According to HSEsol, Ti2MoAl2 [C2/m] has a density of states within about 0.2 eV of the Fermi level of 0.464 states/eV per atom.
At the rev-vdW-DF2 level, Mn₂CoZn [P4mm] (+0.75% biaxial strain in the (100) plane) shows a density of states within about 0.2 eV of the Fermi level of 1.089 states/eV per atom, a mean Fermi velocity of 1.636 10⁵ m/s, a spin polarisation near the Fermi level of 12.17 % and a largest spin moment on one atom of 3.246 μB.
According to HSE06, Zr₄AgGa [I422] (-0.8% uniaxial strain along [100]) has a density of states within about 0.2 eV of the Fermi level of 0.781 states/eV per atom.
At the HSE06 level, HfRhPdCu [Pmmm] shows a density of states within about 0.2 eV of the Fermi level of 0.168 states/eV per atom and a mean Fermi velocity of 4.297 10⁵ m/s.
At the SCAN level, hexagonal TaB₂ (+2.4% biaxial strain in the (10-10) plane, other dimensions held) shows a density of states within about 0.2 eV of the Fermi level of 0.353 states/eV per atom, a mean Fermi velocity of 8.575 10⁵ m/s, an energy relative to the unstrained cell of 22.82 meV/atom and a mean in-plane stress, positive in tension of 16.28 GPa.
At the PBEsol level, YZrGe [P4/nmm] shows a density of states within about 0.2 eV of the Fermi level of 0.899 states/eV per atom, a shear modulus (Hill average) of 45.88 GPa, a Young's modulus (Hill average) of 117.4 GPa, an elastic constant C11 of 131.2 GPa, an elastic constant C12 of 77.28 GPa and an elastic constant C13 of 49.28 GPa.
According to HSE03, Rh₄Ni [I4/m] (at 2.5 GPa) has a density of states within about 0.2 eV of the Fermi level of 1.096 states/eV per atom.
At the HSE06 level, NiGe [P4/nmm] (-3% biaxial strain in the (110) plane) shows a density of states within about 0.2 eV of the Fermi level of 0.229 states/eV per atom, a mean Fermi velocity of 7.793 10⁵ m/s, an energy relative to the unstrained cell of 30.42 meV/atom and a mean in-plane stress, positive in tension of -13.62 GPa.
At the HISS level, HfAgIn [P63/mmc] shows a density of states within about 0.2 eV of the Fermi level of 0.490 states/eV per atom.
At the r2SCAN level, AlCu₃ [Cmmm] (on the lattice of NiCu3) shows a density of states within about 0.2 eV of the Fermi level of 0.268 states/eV per atom, a mean Fermi velocity of 9.091 10⁵ m/s, a Drude plasma energy (mean over directions) of 8.214 eV and a resistivity times mean free path, ρλ (mean over directions) of 7.831 10⁻¹⁶ Ω m².
At the PBEsol level, ZrTiGe [P6̄2m] shows a density of states within about 0.2 eV of the Fermi level of 0.633 states/eV per atom, a shear modulus (Hill average) of 83.89 GPa, a Young's modulus (Hill average) of 210.1 GPa, an elastic constant C11 of 254.8 GPa, an elastic constant C12 of 77.05 GPa and an elastic constant C13 of 104.3 GPa.
According to HSE06, V3Li [Cmmm] has a density of states within about 0.2 eV of the Fermi level of 0.591 states/eV per atom and a mean Fermi velocity of 4.605 10⁵ m/s.
At the optB88-vdW level, C40 NbSi₂ [P6₂22] shows a density of states within about 0.2 eV of the Fermi level of 0.387 states/eV per atom.
At the PBEsol level, Zr₃Hf₂AlC₂ [P3m1] (on the lattice of Zr3Ta2AlC2) shows a density of states within about 0.2 eV of the Fermi level of 0.405 states/eV per atom.
According to vdW-DF-C09, Nb₂MoRu [Fm3̄m] has a density of states within about 0.2 eV of the Fermi level of 0.559 states/eV per atom and a mean Fermi velocity of 3.659 10⁵ m/s.
According to HSE06, Ba₂N₂Br [C2/c] has a density of states within about 0.2 eV of the Fermi level of 0.155 states/eV per atom.